| compound | space group | case | method | remark | result |
|---|---|---|---|---|---|
| IrRu5CrTi | Amm2, #38 | external pressure of 8 GPa | r2SCAN | - | longest Cr–X distance (X = first-shell neighbor) 2.732 Å; volumetric change -2.567 % |
| Ga3InP2As2 | P3m1, #156 | - | LDA | doubtful: the gap is so narrow that the bands may be crossed or inverted | calculated band gap Eg 0.1 eV |